Computed values

Q: What does r2SCAN give for CoPt5P [P4/mmm]?
A: The B0 is 236 GPa.